First-principles data

At the r²SCAN level, Al₂Zr₅C₂N in No. 166 shows a density of states within about 0.2 eV of the Fermi level of 0.322 states/eV per atom.
According to rev-vdW-DF2, RuMo3 in P21/m (at 3 GPa) has a density of states within about 0.2 eV of the Fermi level of 0.943 states/eV per atom.
According to r²SCAN, Bi₂Hg₄LiCs in No. 156 (cell parameters taken from CsNa₄LiBi₂) has a density of states within about 0.2 eV of the Fermi level of 0.381 states/eV per atom.
At the TM level, InCuSn8 in C222 shows a density of states within about 0.2 eV of the Fermi level of 0.490 states/eV per atom.
At the GGA-PBEsol level, Pt₂BaSi in No. 59 shows a density of states within about 0.2 eV of the Fermi level of 0.365 states/eV per atom.
According to r²SCAN, AgCaTe₂ in No. 123 has a density of states within about 0.2 eV of the Fermi level of 0.497 states/eV per atom and a mean Fermi velocity of 5.146 10⁵ m/s.
At the vdW-DF-cx level, Rh₃Co₂Ru₃ in No. 25 shows a density of states within about 0.2 eV of the Fermi level of 1.266 states/eV per atom, a spin polarisation near the Fermi level of 1.56 % and a largest spin moment on one atom of 1.154 μB.
At the PBEsol+SOC level, Mn₂HfP₂ in No. 139 shows a density of states within about 0.2 eV of the Fermi level of 0.715 states/eV per atom.
According to SCAN+rVV10, Sn₆AgPd₂ in No. 12 has a density of states within about 0.2 eV of the Fermi level of 0.363 states/eV per atom.
According to DFT-LDA, Ni₃Mo in No. 194 has a density of states within about 0.2 eV of the Fermi level of 1.057 states/eV per atom.
At the DFT-LDA level, SnHf₂ in No. 139 (+1.5% (001) biaxial strain) (remark: doubtful: the average over energy may be far from the value at the Fermi level itself, and can even change the other way) shows a density of states within about 0.2 eV of the Fermi level of 0.527 states/eV per atom.
At the r²SCAN level, RuW₂ in No. 164 shows a density of states within about 0.2 eV of the Fermi level of 1.001 states/eV per atom, a shear modulus (Hill average) of 85.15 GPa, a Young's modulus (Hill average) of 234.0 GPa, an elastic constant C11 of 461.7 GPa, an elastic constant C12 of 282.4 GPa and an elastic constant C13 of 201.7 GPa.